[PBEsol] α-cristobalite SiO2(101) surface with 4.9 single silanol groups per nm², band of the O-H stretch of OH bonded to Ru and Si (one mode per cell) at the reacting site before the step O-Ru(C5H5)* + H2O → O-Ru(OH)* + CpH (earlier: RuCp2 binds at O-H and loses Cp as CpH), 1.6 nm² supercell (remark: such values missed their lab check in r2SCAN+rVV10): harmonic wavenumber = 3694 cm-1
[r2SCAN+rVV10] (2×1)-reconstructed Si(100) surface with each dimer atom capped by a single H, band of the antisymmetric C-H stretch of CH2 bonded to C and N (3 modes per cell) at the reacting site after the step Si-H* + Hf(NEt2)4 → Si-Hf(NEt2)3* + HNEt2, 1.2 nm² supercell (remark: the product may have lower forms): harmonic wavenumber (intensity-weighted mean) = 2960 cm-1, anharmonic wavenumber (Morse estimate) = 2822 cm-1, harmonic wavenumber with D in place of H = 2193 cm-1
[PBEsol] OH-terminated α-Al2O3(1-102) with 4.1 terminal OH nm⁻² and 4.1 bridging OH nm⁻², band of the bend of OH bonded to three Al (the 4th highest in wavenumber of 4 such; 2 modes per cell) at the reacting site after the step O-H* + SiMe3(NMe2) → O-SiMe3* + HNMe2, 1.2 nm² supercell (remark: such values missed their lab check in r2SCAN+rVV10; the product may have lower forms): harmonic wavenumber (intensity-weighted mean) = 1123 cm-1
[HSE06 at r2SCAN's lattice] HfO2 (#29), C-Mg pair (C(O)–Mg(Hf)), charge +2, at a 3-fold site of O, C1 symmetry, local vibrational mode: the highest of 3, mainly a stretch of O-C (remark: its lab check passed, but had no case like this): harmonic wavenumber = 1378 cm-1